## wurtzite ZnO(0001) hydroxylated with 5.6 bridging OH per nm², after adsorption of 7.4 HF per nm², surface area of 1.08 nm² per cell
r2SCAN+rVV10 results
remark: a rebuilt layer, which a real surface needn't reach; from a provisional projection; the polar slab has an unscreened field
mean ICOHP of the intact back bonds to Zn before the modification (lifted surface O bonded to 2 H of the added atoms): -1.76 eV
mean ICOHP of the intact back bonds to Zn after the modification (lifted surface O bonded to 2 H of the added atoms): -1.27 eV

## the reaction TiCpCl3* + AlH3* → TiCpCl2* + AlH3Cl* on Al-terminated Al3Ti(110)
rev-vdW-DF2 results
remark: this method missed its lab check; only an estimate, as no saddle converged
activation barrier from the separately adsorbed reactants: 0.54 eV

## O vacancy with added N near the amorphous HfO2/amorphous In3GaZn2O8 interface, 0.5 Å from interface 1 on the amorphous In3GaZn2O8 side
r²SCAN results
remark: one site in one model; a metastable level in HSE06; the glass itself may hold the carrier; the same calculation in HSE06 missed its lab check
transition level above valence band of amorphous In3GaZn2O8 (+1/0): 0.14 eV

## N(ads) on Ir(111) with an existing NH coverage of 3.9 nm⁻², in-plane cell area 1.03 nm²
rev-vdW-DF2 results
remark: the layer rearranges into a lower form than its reference; the search may have missed a lower arrangement of the layer
shortest bond from adsorbate N to surface Ir: 1.95 Å